First-principles data

Task: estimate the B3LYP-D4/C-PCM with no outer waters result for the aqueous [MoOF2(OH)2]⁻ ion (distorted trigonal bipyramidal, doublet).
Answer: highest harmonic wavenumber 3756 cm-1

Q: What does B3LYP-D4/C-PCM with no outer waters give for the aqueous species MoCl6²⁻ (octahedrally coordinated, triplet spin state) (remark: a species may have a lower form)?
A: The highest harmonic wavenumber is 312 cm-1.